* CoN in F-43m, neutral Co vacancy, Co-rich: r2SCAN formation energy 2.62 eV
* B1 Cl12 Sc7 in R3, neutral chlorine-site vacancy, 9b site (0.05, 0.18, 0.85), under Cl-rich conditions: r2SCAN formation energy 4.36 eV
* alpha-NbPt₃, neutral niobium-site vacancy, niobium-rich environment: r2SCAN formation energy 3.92 eV
* LaAsTe in Pnma, neutral La vacancy, La-rich: r2SCAN+rVV10 formation energy 6.51 eV
* Co2 Ge3 Sc3 in Cmcm, neutral cobalt-site vacancy, cobalt-rich environment: r2SCAN formation energy 0.98 eV
* Y3PtIn3Sn2 in P-62m, neutral Y vacancy, Y-rich: r2SCAN formation energy 2.01 eV
* Rh3 Sn5 Y2 in Cmc2₁, neutral tin-site vacancy, lattice site 4a (0 0.21 0.24), μ_Sn at the Sn-rich limit: r2SCAN formation energy 1.80 eV
* F6 Fr2 In1 Tl1 in Fm3̄m, neutral indium-site vacancy, indium-rich environment: r2SCAN formation energy 8.79 eV
* LaTiGe in P4/nmm, neutral Ge vacancy, Ge-rich: r2SCAN formation energy 3.57 eV
* ordered GaAs₀.₇₅P₀.₂₅ in P4̄3m, neutral arsenic-site vacancy, arsenic-rich environment: r2SCAN formation energy 3.88 eV
* zinkosite (ZnSO₄), neutral sulfur-site vacancy, sulfur-rich environment: r2SCAN formation energy 9.07 eV
* Cr3 Cu2 Hf1 S8 in Pmna, neutral sulfur-site vacancy, 4h site at (0, 0.49, 0.75), S-rich conditions: r2SCAN formation energy 2.11 eV
* B2 C2 Ca1 in I4/mcm, neutral calcium-site vacancy, calcium-rich environment: r2SCAN formation energy 5.46 eV
* ordered Ga₀.₂₅Al₀.₇₅As in P4̄3m, neutral arsenic-site vacancy, arsenic-rich environment: r2SCAN formation energy 4.40 eV
* Ru5Si3 in Pbam, neutral Ru vacancy, site 4g at 0.16 0.27 0, Ru-rich: r2SCAN formation energy 1.28 eV
* A15 Zr3Sn in Pm-3n, neutral Zr vacancy, Zr-rich: r2SCAN formation energy 1.67 eV
* Ba1 Fe2 O1 S2 in Pmmn, neutral sulfur-site vacancy, sulfur-rich environment: r2SCAN formation energy 3.85 eV
* Mo1 Ni1 P1 in P6̄2m, neutral molybdenum-site vacancy, molybdenum-rich environment: r2SCAN formation energy 0.33 eV
* rutile TiO2 in P42/mnm, neutral O vacancy, O-rich: r2SCAN formation energy 5.05 eV
* Mo4 O15 Y2 in P2₁/c, neutral molybdenum-site vacancy, in the molybdenum-rich limit, 4e position at fractional coordinates 0.12, 0.1, 0.16: r2SCAN formation energy 11.10 eV
* Ca2 N2 Zn1 in I4/mmm, neutral calcium-site vacancy, calcium-rich environment: r2SCAN formation energy 5.54 eV
* luberoite (Pt₅Se₄), neutral platinum-site vacancy, in the platinum-rich limit, 4e position at fractional coordinates 0.22, 0.16, 0.67: r2SCAN formation energy 1.67 eV
* beta-Nb2C in P-31m, neutral C vacancy, site 1a at 0 0 0, C-rich: r2SCAN formation energy 2.71 eV
* Ge4 La3 Pt2 Zn2 in Immm, neutral lanthanum-site vacancy, La-rich chemical potentials, position 4j, (x, y, z) = (0.5, 0, 0.36): r2SCAN formation energy 4.40 eV
* BiNiO3 in P-1, neutral Bi vacancy, site 2i at 0.01 0.45 0.23, Bi-rich: r2SCAN+U formation energy 6.05 eV
* orthorhombic CuSe, neutral selenium-site vacancy, at (0, 0.49, 0.57), Wyckoff 8f, μ_Se at the Se-rich limit: r2SCAN formation energy 1.66 eV
* Hf₂AlC MAX phase in P6₃/mmc, neutral aluminum-site vacancy, aluminum-rich environment: r2SCAN formation energy 2.92 eV
* Sc1 Zn12 in I4/mmm, neutral scandium-site vacancy, scandium-rich environment: r2SCAN formation energy 3.12 eV
* C5 Ta2 Zr4 in C2/m, neutral carbon-site vacancy, 4h site at (0, 0.16, 0.5), C-rich conditions: r2SCAN formation energy 1.97 eV
* O11 Ta2 W2 in R3̄m, neutral oxygen-site vacancy, 6c site (0, 0, 0.32), under O-rich conditions: r2SCAN+rVV10 formation energy 5.08 eV
* C1 W2 in Pbcn, neutral carbon-site vacancy, carbon-rich environment: r2SCAN formation energy 0.33 eV
* Ba2 Ca1 Mo1 O6 in Fm3̄m, neutral barium-site vacancy, barium-rich environment: r2SCAN formation energy 8.90 eV